1. Sc12Ni6Si (Im-3), (100) surface: DFT (r2SCAN) surface energy σ 1.46 J/m2
2. YRu3B2 (P6/mmm), (21-30) surface plane: DFT (r2SCAN) surface energy σ 2.37 J/m2
3. HfSnO4 (P2/c), (11-1) surface: DFT (r2SCAN) surface energy σ 1.39 J/m2
4. cubic double perovskite Ba2ZnWO6, (100) surface plane: DFT (r2SCAN) surface energy σ 1.16 J/m2
5. YAu6Si2 (P4/mmm), (102) surface plane: DFT (r2SCAN) surface energy σ 1.01 J/m2
6. La2MgSnO6 (P21/c), (10-1) surface: DFT (r2SCAN) surface energy σ 1.38 J/m2
7. G-phase Ti6Co7Al16, (111) surface plane: DFT (r2SCAN) surface energy σ 1.99 J/m2
8. GeO (P2_12_12_1), (100) surface plane: DFT (r2SCAN) surface energy σ 0.38 J/m2
9. Mg8In (I4/mmm), (301) surface plane: DFT (r2SCAN) surface energy σ 0.58 J/m2
10. AgCd2AlSe4 (I-42m), (102) surface plane: DFT (r2SCAN) surface energy σ 0.41 J/m2
11. Fe2Pt (I4_1/amd), (114) surface plane: DFT (r2SCAN) surface energy σ 2.08 J/m2
12. CdAlBiTe (R3m), (01-15) surface: DFT (r2SCAN) (remark: may be polar) surface energy σ 0.46 J/m2
13. Th5SiS4 (Immm), (103) surface plane: DFT (r2SCAN) surface energy σ 1.12 J/m2
14. NaPaO3 (Pm-3m), (110) surface: DFT (r2SCAN) surface energy σ 0.93 J/m2
15. FeSi3 (P2_1/m), (10-1) surface plane, no spin: DFT (r2SCAN) surface energy σ 1.59 J/m2
16. Mg3In2S6 (R3), (02-21) surface plane: DFT (r2SCAN) surface energy σ 0.60 J/m2
17. Cd5Te4S (R3m), (11-20) surface plane: r²SCAN+rVV10 surface energy σ 0.35 J/m2
18. LiP (P2_1/c), (101) surface plane: DFT (r2SCAN) surface energy σ 0.36 J/m2
19. Ca2Zn3Al6 (P-62m), (10-10) surface plane: DFT (r2SCAN) surface energy σ 1.10 J/m2
20. Sr4V4O11 (C2), (001) surface plane: DFT (r2SCAN) (remark: may be polar) surface energy σ 1.19 J/m2
21. MnIr8 (I4/mmm), (411) surface: DFT (r2SCAN) surface energy σ 2.78 J/m2
22. Ga4SnSb2S (I-42m), (211) surface: r²SCAN+rVV10 surface energy σ 0.68 J/m2
23. Sr2GeO4 (P-3m1), (02-21) surface: DFT (r2SCAN) (remark: may be polar) surface energy σ 1.14 J/m2
24. HfZr2N4 (Cmcm), (001) surface plane: r²SCAN+rVV10 surface energy σ 1.63 J/m2